Calculated properties

ωB97X-D3(BJ) run on product complex of the gas-phase protolysis Sc(Me-amd)Cp2 + HI → Sc(Me-amd)CpI + CpH, singlet; Me-amd: N,N'-dimethylacetamidinate finished: scandium–carbon distance for the bond that the reaction cleaves = 3.00 Å, Mayer bond order of the Sc–C bond broken in the reaction = 0.23, hydrogen–iodine distance for the bond that the reaction cleaves = 3.29 Å, Mayer bond order of the H–I bond broken in the reaction = 0.00, Sc–I distance (bond formed in the reaction) = 2.74 Å, bond order (Mayer) of the Sc–I bond formed on going from reactants to products = 0.91